[DFT-r2SCAN] cubic scandium(III) oxide (#206), F–vacancy defect pair (F_O–V_O), in the energetically most favorable arrangement on its migration route (remark: a rival form or path lies close; not checked against measurements): defect relaxation volume in charge state +1 at EF = E_VBM = 0.8 Å^3, V_rel (q = +1, EF = CBM) = 2.2 Å^3
[DFT-r2SCAN] titanium diboride (TiB2) (#191), one F atom captured by the Ti monovacancy, F coordinated by 1 B (remark: rough, from a coarse k-mesh): relaxation volume ΔV_rel = 3.6 Å^3
[DFT-HSE06] wurtzite ZnO (P63mc), Ga on Zn's site next to Li on Zn's site, in its lowest form at each charge (remark: not checked against measurements): defect relaxation volume for q = 0 = -3.8 Å^3, biaxial strain coefficient of the formation energy, (001) plane, tensile strain positive, charge state q = 0 = 37 meV/%, rate of change of the formation energy with uniaxial-stress tensile strain along [100], q = 0, lowest value over orientations = 9 meV/%, rate of change of the formation energy with uniaxial-stress tensile strain along [100], q = 0, highest value over orientations = 11 meV/%
[DFT-r2SCAN] magnesia (MgO), Mn at an interstitial site (Mn_i), in the energetically most favorable arrangement on its migration route (remark: a rival form or path lies close; not checked against measurements): defect relaxation volume in charge state +2 at EF = E_VBM = 27.7 Å^3, V_rel (q = +2, EF = CBM) = 47.3 Å^3
[DD-r2SCAN] zircon-type ZrSiO4, F–La defect pair (F_O–La_Zr), energetically preferred configuration in each charge state (remark: not checked against measurements): defect relaxation volume for q = 0 = 16.9 Å^3, biaxial strain coefficient of the formation energy, (001) plane, tensile strain positive, charge state q = 0 = -309 meV/%, rate of change of the formation energy with uniaxial-stress tensile strain along [100], q = 0, lowest value over orientations = -159 meV/%, rate of change of the formation energy with uniaxial-stress tensile strain along [100], q = 0, highest value over orientations = -135 meV/%
[DFT-r2SCAN] wurtzite AlN (P63mc), Si on Al's site next to Zn on Al's site, in its lowest form at each charge (remark: not checked against measurements): defect relaxation volume for q = 0 = 0.1 Å^3, biaxial strain coefficient of the formation energy, (001) plane, tensile strain positive, charge state q = 0 = 10 meV/%, rate of change of the formation energy with uniaxial-stress tensile strain along [100], q = 0, lowest value over orientations = -4 meV/%, rate of change of the formation energy with uniaxial-stress tensile strain along [100], q = 0, highest value over orientations = 8 meV/%
[DD-r2SCAN] bixbyite indium sesquioxide (#206), Hf–Mg defect pair (Hf_In–Mg_In), energetically preferred configuration in each charge state (remark: not checked against measurements): defect relaxation volume in charge state +1 at EF = E_VBM = -3.9 Å^3, V_rel (q = +1, EF = CBM) = 1.8 Å^3
[RPBE] Ni (Fm-3m), Co on Ni's site next to a vacancy of Ni, in the lowest form on its migration path (remark: a rival form or path lies close; this method missed its lab check): relaxation volume ΔV_rel = -3.9 Å^3